Cu2HgSiTe2Se2 [C2], (100) surface, ending in half a plane of Cu over Te, from the bulk band edges
functional: HSE06
VBM depth below vacuum: 4.93 eV

SiC, migration of the Te(Si)–V(Si) pair, 4H, +1 charge state, unpaired electrons: 1
functional: RPA+ on r²SCAN's orbitals
remark: The program warned of lost_moment; this method missed its lab check
Em in the (0 0 1) plane: 6.24 eV